First-principles data

crystal	space group	system	method	remark	a_iso(⁷³Ge) [MHz]	b(⁷³Ge) (hyperfine tensor with A∥ = a + 2b) [MHz]
argutite (GeO₂)	-	(V_Ge–Si_Ge) defect complex, charge -3, spin 1/2, about C1 symmetry, nucleus: Ge with 6 O at 1.74 to 1.95 Å, 1.93 Å from the atom with the most spin	r²SCAN on HSE06 geometries	the isotropic part lacks core polarization	9.75	0.30
Ge	-	(S_Ge–In_Ge) defect complex, at the measured lattice, charge 0, spin 1/2, about C3v symmetry, nucleus: Ge with 3 Ge at 2.45 Å and 1 S at 2.47 Å, with the most spin, mean of 3 alike	DD-PBE0 on HSE06 geometries	the cell is far too small for this state; sensitive to the k-mesh; the isotropic part lacks core polarization	-44.9	-4.56
zincblende Si₀.₅Ge₀.₅	-	Ag_Si, an ordered alloy, charge -2, spin 1/2, about C1 symmetry, nucleus: Ge with 3 Si at 2.36 to 2.40 Å and 1 Ag at 2.46 Å, 3.93 Å from the atom with the most spin	DD-PBE0 on HSE06 geometries	the isotropic part lacks core polarization	-29.3	-4.63
wurtzite AlN	P63mc	Ge on Al's site next to a vacancy of Al, charge +1, spin 3/2, about Cs symmetry, nucleus: Ge with 4 N at 1.81 to 1.89 Å, part of the defect, 3.75 Å from the atom with the most spin	DD-PBE0 on HSE06 geometries	the isotropic part lacks core polarization	1.27	-0.03